Calculated properties

1. low-density amorphous structure of InGaZnO4 at 5.24 grams per cubic centimetre, O atom (bonded to 2 In and 1 Ga; 3.77 Å from the defect) at interstitial H (charge -1; as H on metal; nearest metals Ga at 1.6 Å, Ga at 2.5 Å, In at 2.7 Å, Ga at 3.2 Å and Ga at 3.8 Å): r2SCAN meta-GGA (remark: such values missed their lab check; a learned potential made the glass; usually not the lowest form at this charge) ¹⁷O quadrupole coupling constant (C_Q) 5.36 MHz, EFG tensor asymmetry 0.49